Simulation summary

According to r²SCAN+rVV10, the reaction Si-N + CH3OH → Si-OCH3 + H-N of one molecule with one Si-N bond in amorphous hydrogenated silicon carbonitride (a-SiCN:H) containing 39 at.% hydrogen (Si₃₆N₂₂C₂₈H₅₄ model) (at one 1.77 Å bond picked for a low transition state, with the attacked Si bonded to 2 N and 2 C, and the leaving N to 1 H and 2 Si at angles of 116° and 118° to the bond, in the product) (remark: the glass is a bond-switching model; the attacked bond doesn't fully break) has a Si···N separation of the attacked centre and the leaving atom of 2.18 Å, an interatomic distance from the attacked Si center to the O of the reacting molecule of 1.70 Å, a separation of the migrating hydrogen from the molecule-derived oxygen of 2.57 Å and a distance of the transferred hydrogen atom from the leaving nitrogen atom of 1.02 Å.